## gas-phase silyl group transfer between GeH4 and SiHCl3 producing GeH3SiCl3 and H2
ωB97X-D3(BJ) results
r(Ge–H) of the reacting bond in the first reactant: 1.53 Å
Mayer bond order (MBO) of the reactive Ge–H bond in the first reactant: 0.96
Ge Hirshfeld charge (first reactant): 0.24 e
d(H–Si) of the reacting bond in the second reactant: 1.47 Å
Mayer bond order (MBO) of the reactive H–Si bond in the second reactant: 0.94

## HfO2 over a SiO2 interfacial layer on Si(110), Si dangling bond (backed by three Si, a centre of the Pb family) with added F near the interface, 0.9 Å into the Si from interface 1, the upper (110) face of Si against SiO2
hybrid DFT (HSE06) results
remark: one site in one model; the site was built around H, so may be tight; a lower structure may be missing; not checked against measurements
passivation reaction energy referenced to molecular F2 (E_F at Si mid-gap, negative = exothermic): -4.14 eV
defect passivation energy with HF as the reactant and 1/2 H2 as the byproduct (Fermi energy at the center of the silicon bandgap, negative if exothermic): -1.23 eV

## Ir(acac)3 adsorbed on Ir(100), acac: acetylacetonate
optB88-vdW//rev-vdW-DF2 results
remark: the same calculation in rev-vdW-DF2 missed its lab check
binding energy to the surface (negative if bound): -3.13 eV
ΔE_f [Ir(s), CH4(g), H2O(g), H2(g) reference]: 13.54 eV

## copper [Fm-3m], Br randomly substituted for Cu, 5.8 per 100 lattice sites
DFT (PBEsol) results
typical nearest-neighbour Br–Br separation: 3.26 Å
typical interatomic distance from bromine to the closest copper atom: 2.51 Å
typical nearest-neighbour Cu–Cu separation: 2.46 Å

## shorted parallel-plate capacitor made of (0001)-oriented WZ Al0.67Sc0.33N and (111)-oriented, titanium-terminated TiN electrodes, 8 cation planes thick, ordered alloy with zigzag chains of the rarer cation, rock-salt TiN strained to fit the film, abrupt single-domain model, with 1/3 N removed and 1/3 O added for each outermost cation at its top interface, polarized toward the top interface
PBEsol on r2SCAN+rVV10 geometries results
remark: not checked against measurements; the electrode is strained by up to 5.6%
top-interface n-type SBH change from its stoichiometric value: -0.86 eV

## SiO2(101) (α-cristobalite, single SiOH: 4.9 nm⁻²), Y atom (in C12H14O3Y; bonded to 9 C, and to 2 O of the surface) of the adsorbed product of the step O-Y(MeCp)2* + O3 → O-Y(MeCp)(MeCpO3)* (earlier: Y(MeCp)3 binds at O-H and loses MeCp as MeCpH), coverage 0.61 per nm²
r2SCAN+rVV10 results
remark: the product may have lower forms
length of the shortest yttrium–carbon bond: 2.58 Å
largest bond length d(Y–C): 3.03 Å
minimum Y–O bond distance to the substrate: 2.15 Å
longest Y–O bond length to the surface: 2.48 Å
vertical distance above the highest heavy atom of the adsorbate-free surface: 1.5 Å

## 3C-SiC(001)-2×1 with the rest of the surface covered by H, reaction SiHCl3(g) → SiHCl2* + Cl* (dissociative adsorption) at the two atoms of one dimer (bare Si and bare Si), 1.52 nm² cell
r2SCAN+rVV10 results
ΔZPE‡ (transition state minus adsorbed state): -0.01 eV
zero-point vibrational contribution to the energy of the activated complex, relative to the separated reactants: 0.01 eV
ZPE(adsorbed state before reaction) − ZPE(separated reactants): 0.02 eV
zero-point energy correction to the reaction energy from the separated reactants to the product: 0.06 eV

## amorphous In-Ga oxide (In:Ga = 1:2), O atom (bonded to 1 In and 2 Ga; 3.08 Å from the defect) at an O vacancy holding two H (charge 0; as two H on metals; the missing O was bonded to 1 In and 2 Ga; nearest metals Ga at 2.0 Å, Ga at 2.2 Å, In at 2.3 Å, Ga at 2.8 Å and Ga at 3.5 Å)
DFT (r2SCAN) results
remark: such values missed their lab check; a learned potential made the glass; the sign means little, as η is near 1
¹⁷O QCC (C_Q): 2.14 MHz
asymmetry η_Q of the quadrupole coupling tensor: 0.91

## second saddle point on the aqueous H2SO5 oxidation pathway of the Si-Ge bond of Si(GeH3)2(OH)-GeH3, a cluster model of SiGe, 3 further explicit waters, etchant at 1 mol/L, its parts already together, multistep oxidation; at this point: Ge-O forms, Si-Ge breaks, O-O breaks and 2 H transfers
ωB97M-V/SMD//B3LYP-D4 results
bond order (Wiberg) of the Si–Ge linkage to the departing fragment: 0.81
net atomic charge of the silicon centre from intrinsic atomic orbitals: 0.79 e
partial charge on the leaving germanium from intrinsic atomic orbital analysis: 0.20 e

## hydroxylated w-ZnO(10-10), 3.0 OH_t + 3.0 OH_b + 3.0 H2O per nm², Cl atom (bonded to Zn of the surface; accepting 2 H bonds from O) of reacted MoO2Cl2 (split into ClHMoO3 (with OH from the slab, with no bond to the surface) and Cl (on Zn)), coverage 0.75 per nm²
r2SCAN ΔSCF on r2SCAN+rVV10 geometries results
remark: not checked against measurements; other products may be lower
ΔBE(Cl 2p3/2) vs. Cl bonded to Mo in MoO2Cl2(g): -3.19 eV
initial-state contribution to the chlorine 2p3/2 chemical shift from chlorine bonded to molybdenum in MoO2Cl2 vapour: -2.02 eV
core-hole screening part of the Cl 2p3/2 CLS relative to Cl bonded to Mo in an isolated MoO2Cl2 molecule: -1.17 eV

## zinc-blende gallium arsenide, W in an interstitial position (W_i), net spin 3 μB at charge +3 and 2 μB at charge +2
DFT (r2SCAN) results
remark: one charge would lose its carrier to a band; this method missed its lab check
(+2/+3) level relative to the valence band maximum: -0.15 eV
(+2/+3) level's depth below the conduction band minimum: 1.11 eV

## In in place of one Ru atom 0.3 Å below the Ru(10-11) surface
RPBE on rescaled rev-vdW-DF2 geometries results
remark: the same calculation in rev-vdW-DF2 missed its lab check on pure metals
substitution energy of In for Ru (In referenced to gas-phase InH3 minus 3/2 H2, Ru to solid Ru): -2.69 eV
E_segr from a like site at 4.4 Å depth to this site (negative if exothermic): -2.09 eV

## SiClI2* dissociation to SiClI* + I* over Si-terminated HfSi(210) (lattice constants b < c < a)
RPBE//rev-vdW-DF2 results
forward barrier E_a,fwd, referenced to the adsorbed reactant: 0.06 eV

## WO3 with an amorphous structure, reaction W-O + HBr → W-Br + H-O of one molecule with one W-O bond, at one 1.7 Å bond picked for a low transition state, with the attacked W bonded to 5 O, and the leaving O to 1 W
PBE0-D3(BJ) on r2SCAN+rVV10 geometries results
remark: the same calculation in r2SCAN+rVV10 missed its lab check on reaction energies; a learned potential made the glass; other bonds change too; its cells are open ones, with large voids; the search is unsure in glasses with a metal; the attacked bond doesn't fully break
E(product) − E(empty glass) − E(free molecule): -0.90 eV

## amorphous In-Ga-Zn oxide (In:Ga:Zn = 5:1:3), In atom (bonded to 6 O; 3.32 Å from the defect) at an O vacancy holding one H (charge +1; as H on metal; the missing O was bonded to 2 In and 2 Zn; nearest metals Zn at 1.8 Å, In at 2.2 Å, In at 2.2 Å, Zn at 2.9 Å and Zn at 3.5 Å)
LAK on r2SCAN geometries results
remark: such values missed their lab check, which had only other elements; a learned potential made the glass
¹¹⁵In NQCC (C_Q): -247 MHz

## polar orthorhombic (Pca21) HfO2 with Sc on 6.25% of the cation sites and compensating vacancies on 1.56% of the O sites, (111) film at -2% biaxial strain, one quasi-random Hf30Sc2O63 cell, uniform polarization reversal with the polar and spacer layers swapping roles
HSE06 on r2SCAN+rVV10 geometries results
calculated bandgap (at the transition state): 5.55 eV

## monoclinic ZrO2 [P21/c], Ni on Zr's site, charge +1, spin 1/2, about C1 symmetry, nucleus: Ni with 6 O at 1.84 to 2.05 Å, part of the defect, 1.93 Å from the atom with the most spin
hybrid DFT (HSE06) results
remark: a lower, rearranged state exists
Voronoi spin population of the atom: -0.051 electrons
spin-up minus spin-down s occupation in the atom's PAW sphere: -0.003 electrons
p-projected spin magnetization within the atom's PAW sphere: -0.005 electrons
d contribution to the site's PAW-sphere spin magnetisation: -0.044 electrons

## CH3N(CH2)CH2CH2N(CH3)CH3 adsorbed on Co/Si-terminated CoSi2(110)
rev-vdW-DF2 results
net Bader charge of the adsorbate: -0.60 e
change in work function due to adsorption of one adsorbate per 1.21 nm²: -1.55 eV
highest harmonic vibrational frequency of the adsorbate: 3037 cm⁻¹

## HZO [Pc], F–H complex (F_O–H_i), on the O site with 1 Hf + 2 Zr neighbours at a mean 2.11 Å, net spin 1 μB at charge +1 and 0 μB at charge 0, in a metastable form at charge 0
DD-r2SCAN results
remark: one charge is never the lowest (negative U); such values missed their lab check
vertical photoionization energy for electron emission from charge state 0: 2.07 eV

## O vacancy with added 2 H near the interface of SiO2 on Si(001) (model 2), 0.2 Å into the amorphous SiO2 from interface 1
TASK results
remark: one site in one model; shallow levels aren't counted
defect charge stable across the Si bandgap: 0.00 e

## non-crystalline In-Zn oxide of metal composition In:Zn = 1:5, O atom (bonded to 4 Zn; 3.22 Å from the defect) at interstitial H (charge -1; as H on metal; nearest metals In at 1.8 Å, Zn at 2.7 Å, In at 2.8 Å, Zn at 2.9 Å and Zn at 2.9 Å)
LAK on r2SCAN geometries results
remark: such values missed their lab check; a learned potential made the glass; usually not the lowest form at this charge; includes a lasting rearrangement of the glass
¹⁷O QCC (C_Q): 0.69 MHz

## tetragonal SrTiO3 [I4/mcm], Mg on Ti's site next to a vacancy of O, charge +1, spin 1/2, on the O site with 4 Sr and 2 Ti at a mean 2.49 Å, about C1 symmetry, nucleus: Ti with 5 O at 1.76 to 1.95 Å, 1.94 Å from the atom with the most spin
PBEsol on HSE06 geometries results
remark: this charge is never the stable one; some of the distortion may be the host's own
⁴⁷Ti isotropic hyperfine coupling constant: 3.86 MHz
⁴⁷Ti anisotropic hyperfine coupling b (A∥ = a + 2b): 0.08 MHz
quadrupole coupling constant eQV_zz/h for titanium-47: 41.6 MHz
Voronoi spin population of the atom: -0.027 electrons

## non-crystalline Ga-Zn oxide of metal composition Ga:Zn = 1:1, O atom (bonded to 2 Ga and 1 Zn; 3.08 Å from the defect) at an O vacancy (charge +2; the missing O was bonded to 1 Ga and 2 Zn; nearest metals Ga at 2.3 Å, Zn at 2.4 Å, Zn at 2.9 Å, Ga at 2.9 Å and Ga at 3.1 Å)
DFT (r2SCAN) results
remark: such values missed their lab check; a learned potential made the glass
¹⁷O QCC (C_Q): 6.41 MHz
asymmetry η_Q of the quadrupole coupling tensor: 0.15

## CH3OH adsorbed on Al-terminated Ni2Al3(10-11)
detailed balance with unit sticking on optB88-vdW//rev-vdW-DF2 results
remark: the same calculation in rev-vdW-DF2 missed its lab check on binding energies
log₁₀ of the desorption rate coefficient in s⁻¹ at 200 °C: 6.5
log₁₀ of the desorption rate coefficient in s⁻¹ at 300 °C: 8.1
log₁₀ of the desorption rate coefficient in s⁻¹ at 400 °C: 9.2

## (0001) face of beta-Si3N4 carrying 6.0 NH2 sites and 6.0 NH sites per nm², band of the antisymmetric N-H stretch of weakly hydrogen-bonded NH2 bonded to Hf and Si (one mode per cell) at the reacting site before the step N-HfCl2(NH2)* + NH3 → N-HfCl(NH2)2* + HCl (earlier: HfCl4 binds at N-H and loses Cl as HCl, then NH3 replaces the grafted group's Cl with NH2, releasing HCl), 1.5 nm² cell
rev-vdW-DF2 results
remark: such values missed their lab check in r2SCAN+rVV10
wave number (harmonic): 3474 cm⁻¹

## the gas-phase dissociative electron attachment e⁻ + Mg(NHMe)(NEtMe) → Mg(NEtMe) + NHMe⁻
ωB97M-V//ωB97X-D3(BJ) results
remark: not checked against measurements
reaction threshold energy from thermochemistry at 0 K: 2.87 eV

## Nb5B6 [Cmmm], averaged over orientations, single crystal with fully diffuse surfaces, with the a axis shorter than b
r2SCAN + a Boltzmann size-effect model results
remark: not checked against measurements; its bulk resistivity comes from a calculation that missed its lab check
ρ_film (5 nm, 295 K): 24.4 μΩ cm
ρ_film (10 nm, 295 K): 18.4 μΩ cm
ρ_film (20 nm, 295 K): 15.2 μΩ cm
ρ_film (50 nm, 295 K): 13.3 μΩ cm

## Rh interstitial in a-Sc2O3, charge -1, Fermi level at mid-gap, mean over cells' lowest sites
DD-PBE0 on r2SCAN geometries results
remark: not checked against measurements; a learned potential made the glass; the glass settled further in some cells
dissolution energy with respect to a free Rh atom: -1.22 eV

## SiH3CH3 adsorbed on the Ni/Si-terminated (111) surface of NiSi at an acetylacetonate precoverage of 1.9 nm⁻², 1.54 nm² cell, acac: acetylacetonate
optB88-vdW//rev-vdW-DF2 results
remark: the same calculation in rev-vdW-DF2 missed its lab check on clean surfaces
binding energy to the surface (negative if bound): -0.51 eV

## Zn on Hf's site near the interface of amorphous HfO2 on amorphous InGa3Zn2O8, 1.0 Å into the amorphous HfO2 from interface 1, at a site bonded to 5 O
hybrid DFT (HSE06) results
remark: one site in one model
net spin magnetic moment in charge state -1: 1 μ_B
d(Zn–O), shortest bond of the Zn atom, q = -1: 1.939 Å
intrinsic atomic orbital (IAO) partial charge of Zn in charge state -1: 1.54 e
highest Hirshfeld atomic spin density, on O, q = -1: 0.49 μ_B

## outward O diffusion at Mo3Si(110) (Si-terminated), the most weakly bound atom of an adsorbed layer of 10.3 O atoms/nm² (7 per cell), with the others left on the surface, from its most stable site up to 2.15 Å deep to that on the surface
rev-vdW-DF2 results
remark: not checked against measurements; metastable, as a structure with another adatom moved lies over 1 eV lower; not the effective barrier, as the route passes a lower minimum that would trap the atom
energy of the saddle point relative to the starting site, without zero-point energy: 0.02 eV

## aqueous complexation reaction [Ce(H2O)8]³⁺ + C3H6NO2⁻ = [Ce(C3H6NO2)(H2O)6]²⁺ + 2 H2O, ligand, in any protonation state: β-alaninate
ωB97M-V/SMD//B3LYP-D4 with 12 explicit outer waters results
remark: this method missed its lab check; the method's mean absolute error on like measurements is 2.5 log units
log K for binding at 25 °C: 2.9
standard reaction free energy ΔG° at 25 °C: -16.8 kJ/mol